First-principles data

When Y–Ce co-doped polar o-phase HfO₂ (Pca2_1) with Y on 12.5% and Ce on 6.25% of cation sites, compensated by vacancies on 3.12% of O sites (fully relaxed Hf₂₆Y₄Ce₂O₆₂ supercell, one special quasi-random structure) is calculated with DFT (LDA) (remark: not checked against measurements; the polar phase is strongly distorted), the mean electronic dielectric constant is 5.20.
We ran DFT (r2SCAN) on Gd–Ce co-doped polar o-phase Hf₀.₅Zr₀.₅O₂ (Pca2_1) with Gd on 6.25% and Ce on 3.12% of cation sites, compensated by vacancies on 1.56% of O sites (fully relaxed Zr₁₅Hf₁₄Gd₂CeO₆₃ supercell, one special quasi-random structure) (remark: not checked against measurements) and found that its mean electronic dielectric constant is 4.89.
When Pca2₁ ZrO₂ with 3.12% Co on cation sites, compensated by vacancies on 1.56% of O sites (fully relaxed Zr₃₁CoO₆₃ supercell, one special quasi-random structure) is calculated with hybrid DFT (HSE06) (remark: not checked against measurements; the cell is held, and may deform if free), the mean electronic dielectric constant is 4.65.
When vacancy-compensated Ba-doped HfO₂ (monoclinic, P21/c) with 6.25% Ba on cation sites and 3.12% vacancies on O sites (fully relaxed Hf₃₀Ba₂O₆₂ supercell, one special quasi-random structure) is calculated with DFT (PBEsol) (remark: not checked against measurements), the mean electronic dielectric constant is 4.88.
When vacancy-compensated Nd-doped Hf₀.₅Zr₀.₅O₂ (monoclinic, P21/c) with 18.8% Nd on cation sites and 4.69% vacancies on O sites (fully relaxed Hf₁₃Zr₁₃Nd₆O₆₁ supercell, one special quasi-random structure) is calculated with r²SCAN+rVV10 (remark: not checked against measurements; a more distorted form of the stress-free monoclinic phase is lower), the mean electronic dielectric constant is 4.59.
When Er-doped tetragonal (P42/nmc) Hf₀.₅Zr₀.₅O₂ with Er on 6.25% of cation sites and compensating vacancies on 1.56% of O sites (fully relaxed Hf₁₅Zr₁₅Er₂O₆₃ supercell, one special quasi-random structure) is calculated with DFT (r2SCAN) (remark: not checked against measurements), the mean electronic dielectric constant is 4.86.
We ran r²SCAN+rVV10 on Er-doped tetragonal (P42/nmc) ZrO₂ with Er on 6.25% of cation sites and compensating vacancies on 1.56% of O sites (εxx = εyy = -2% referred to the polar phase's (001) plane, this phase's own lowest-energy orientation, one SQS realization, Zr₃₀Er₂O₆₃) (remark: not checked against measurements) and found that its mean electronic dielectric constant is 5.05.
When the tetragonal polymorph of HfO₂ (P42/nmc) with 12.5% of its cation sites taken by Sc and 12.5% by Ta (fully relaxed Hf₂₄Sc₄Ta₄O₆₄ supercell, one special quasi-random structure) is calculated with hybrid DFT (HSE06) (remark: not checked against measurements; the tetragonal cell is distorted, and is tetragonal only on average), the mean electronic dielectric constant is 4.47.
When tetragonal (P42/nmc) Hf0.5Zr0.5O2 with Gd on 3.12% of the cation sites and Ta on 3.12% of the cation sites (stress-free, one quasi-random Hf15Zr15GdTaO64 cell) is calculated with hybrid DFT (HSE06) (remark: not checked against measurements; the cell is held, and may deform if free), the mean electronic dielectric constant is 4.59.
We ran DFT (LDA) on P21/c Hf₀.₅Zr₀.₅O₂ with 18.8% of the cations replaced by Sn (fully relaxed Hf₁₃Zr₁₃Sn₆O₆₄ supercell, one special quasi-random structure) (remark: not checked against measurements) and found that its mean electronic dielectric constant is 5.10.
We ran DFT (r2SCAN) on tetragonal (P42/nmc) Hf₀.₇₅Zr₀.₂₅O₂ with uncompensated O vacancies on 4.69% of the O sites (fully relaxed Hf₂₄Zr₈O₆₁ supercell, one special quasi-random structure) (remark: not checked against measurements; the tetragonal cell is distorted, and is tetragonal only on average) and found that its mean electronic dielectric constant is 5.41.
When Pca2₁ ZrO₂ with 12.5% Sb on cation sites, compensated by vacancies on 3.12% of O sites (fully relaxed Zr₂₈Sb₄O₆₂ supercell, one special quasi-random structure) is calculated with DFT (r2SCAN) (remark: not checked against measurements), the mean electronic dielectric constant is 5.19.
When the tetragonal P42/nmc phase of ZrO₂ with La (3.12% of cation sites) and Gd (3.12% of cation sites), charge-balanced by vacancies on 1.56% of the O sublattice (fully relaxed Zr₃₀LaGdO₆₃ supercell, one special quasi-random structure) is calculated with hybrid DFT (HSE06) (remark: not checked against measurements), the mean electronic dielectric constant is 4.67.
When vacancy-compensated Fe-doped HfO₂ (monoclinic, P21/c) with 18.8% Fe on cation sites and 4.69% vacancies on O sites (fully relaxed Hf₂₆Fe₆O₆₁ supercell, one special quasi-random structure) is calculated with hybrid DFT (HSE06) (remark: not checked against measurements; an electronic state is unsure), the mean electronic dielectric constant is 4.35.
We ran r²SCAN+rVV10 on vanadium and nitrogen co-doped monoclinic HfO₂ (P21/c) with cation-site and anion-site dopant fractions of 6.25% and 3.12% respectively (fully relaxed Hf₃₀V₂O₆₂N₂ supercell, one special quasi-random structure) (remark: not checked against measurements) and found that its mean electronic dielectric constant is 4.79.
When P21/c HfO₂ with 18.8% of the cations replaced by Ge (fully relaxed Hf₂₆Ge₆O₆₄ supercell, one special quasi-random structure) is calculated with hybrid DFT (HSE06) (remark: not checked against measurements; the monoclinic phase is strongly distorted), the mean electronic dielectric constant is 4.20.
We ran DFT (LDA) on monoclinic (P21/c) Hf0.75Zr0.25O2 with Ga on 6.25% of the cation sites and compensating vacancies on 1.56% of the O sites (stress-free, one quasi-random Hf23Zr7Ga2O63 cell) (remark: not checked against measurements) and found that its mean electronic dielectric constant is 5.00.
When polar orthorhombic (Pca21) Hf0.5Zr0.5O2 with S on 3.12% of the anion sites (fully relaxed Hf₁₆Zr₁₆O₆₂S₂ supercell, one special quasi-random structure) is calculated with DFT (PBEsol) (remark: not checked against measurements), the mean electronic dielectric constant is 5.58.
When cation-codoped polar orthorhombic HfO₂ containing Sc (9.38% of cation sites) and P (9.38% of cation sites) (fully relaxed Hf₂₆Sc₃P₃O₆₄ supercell, one special quasi-random structure) is calculated with DFT (LDA) (remark: not checked against measurements), the mean electronic dielectric constant is 4.94.
When 6.25 cat.% Sr-doped tetragonal (P42/nmc) HfO₂ with charge-compensating vacancies on 3.12% of the oxygen sites and the dopants filling consecutive cation planes perpendicular to the c axis of the polar phase (Hf₃₀Sr₂O₆₂ supercell, zero stress) is calculated with DFT (PBEsol) (remark: not checked against measurements; the tetragonal cell is distorted, and is tetragonal only on average), the mean electronic dielectric constant is 5.03.
We ran hybrid DFT (HSE06) on P42/nmc tetragonal ZrO₂ containing 6.25% tellurium on the metal sites (fully relaxed Zr₃₀Te₂O₆₄ supercell, one special quasi-random structure) (remark: not checked against measurements; the tetragonal cell is distorted, and is tetragonal only on average) and found that its mean electronic dielectric constant is 4.77.
When Pca2₁ ZrO₂ with 3.12% Si on the cation sites (fully relaxed Zr₃₁SiO₆₄ supercell, one special quasi-random structure) is calculated with DFT (PBEsol) (remark: not checked against measurements), the mean electronic dielectric constant is 5.47.
We ran DFT (r2SCAN) on polar orthorhombic ZrO₂ containing Ce on 6.25% of the cation sites in a planar arrangement, adjacent cation planes normal to the b axis being filled in turn (Zr₃₀Ce₂O₆₄ supercell, zero stress) (remark: not checked against measurements) and found that its mean electronic dielectric constant is 5.17.
We ran DFT (PBEsol) on niobium and nitrogen co-doped monoclinic ZrO₂ (P21/c) with cation-site and anion-site dopant fractions of 3.12% and 1.56% respectively (fully relaxed Zr₃₁NbO₆₃N supercell, one special quasi-random structure) (remark: not checked against measurements) and found that its mean electronic dielectric constant is 5.42.
We ran DFT (LDA) on vacancy-compensated Sr-doped Hf₀.₅Zr₀.₅O₂ (monoclinic, P21/c) with 9.38% Sr on cation sites and 4.69% vacancies on O sites (fully relaxed Zr₁₅Hf₁₄Sr₃O₆₁ supercell, one special quasi-random structure) (remark: not checked against measurements) and found that its mean electronic dielectric constant is 4.96.
We ran r²SCAN+rVV10 on P42/nmc tetragonal ZrO₂ containing 3.12% titanium on the metal sites (fully relaxed Zr₃₁TiO₆₄ supercell, one special quasi-random structure) (remark: not checked against measurements) and found that its mean electronic dielectric constant is 5.14.
When La-doped tetragonal (P42/nmc) ZrO₂ with La on 12.5% of cation sites and compensating vacancies on 3.12% of O sites (εxx = εyy = 0% referred to the polar phase's (111) plane, this phase's own lowest-energy orientation, one SQS realization, Zr₂₈La₄O₆₂) is calculated with DFT (PBEsol) (remark: not checked against measurements; the tetragonal cell is distorted, and is tetragonal only on average), the mean electronic dielectric constant is 5.46.
We ran DFT (PBEsol) on monoclinic (P21/c) Hf0.75Zr0.25O2 with Sr on 3.12% of the cation sites and compensating vacancies on 1.56% of the O sites (stress-free, one quasi-random Hf23Zr8SrO63 cell) (remark: not checked against measurements) and found that its mean electronic dielectric constant is 4.98.
We ran hybrid DFT (HSE06) on the tetragonal P42/nmc phase of ZrO₂ with Gd (6.25% of cation sites) and Sc (6.25% of cation sites), charge-balanced by vacancies on 3.12% of the O sublattice (fully relaxed Zr₂₈Gd₂Sc₂O₆₂ supercell, one special quasi-random structure) (remark: not checked against measurements; the tetragonal cell is distorted, and is tetragonal only on average) and found that its mean electronic dielectric constant is 4.63.
When tetragonal (P42/nmc) ZrO2 with Al on 12.5% of the cation sites and W on 6.25% of the cation sites (stress-free, one quasi-random Zr26Al4W2O64 cell) is calculated with DFT (PBEsol) (remark: not checked against measurements; the tetragonal cell is distorted, and is tetragonal only on average), the mean electronic dielectric constant is 5.38.
When P42/nmc tetragonal Hf₀.₅Zr₀.₅O₂ containing 6.25% germanium on the metal sites (εxx = εyy = +1% referred to the polar phase's (001) plane, this phase's own lowest-energy orientation, one SQS realization, Hf₁₅Zr₁₅Ge₂O₆₄) is calculated with DFT (PBEsol) (remark: not checked against measurements; the tetragonal cell is distorted, and is tetragonal only on average), the mean electronic dielectric constant is 5.19.
We ran hybrid DFT (HSE06) on tetragonal (P42/nmc) ZrO2 with N on 3.12% of the anion sites and H on 3.12% of the anion sites (Zr₃₂O₆₀N₂H₂ supercell, zero stress) (remark: not checked against measurements) and found that its mean electronic dielectric constant is 4.90.